Simulation summary

## aqueous Cd(OH)(H2O)2-TeH, before any attack on the bond shown by the dash
B3LYP-D4/C-PCM results
remark: a structure keeps a stray imaginary mode
distance between the central Cd and the leaving Te: 2.720 Å